[DFT-PBEsol] Cu2Ag5 [C2/m] (remark: without LO-TO splitting): highest zone-center phonon frequency = 188 cm⁻¹